Task: estimate the vdW-DF-cx result for Rb₄IrS₄ (C2/m) (in the unit cell of Cs₄IrS₄).
Answer: density of electronic states g(E) within roughly 0.2 eV on either side of the Fermi level 0.558 states/eV per atom, electron spin polarization in an energy window around E_F -70.82 % and largest atomic spin magnetic moment 1.156 μB

Task: estimate the hybrid DFT (HSE06) result for RhCo₃Ag₂ (Amm2).
Answer: calculated bandgap energy 0.00 eV

Q: What does SevenNet-0 (machine-learned potential) give for Y₄Ta₂O₁₁ (P1̄) (remark: without LO-TO splitting)?
A: The highest-frequency Γ mode without LO–TO splitting is 774 cm-1.

Task: estimate the DFT (r2SCAN) result for Ti₅Si (R32) (pressure: 5 GPa).
Answer: mean atomic volume 15.6 A^3/atom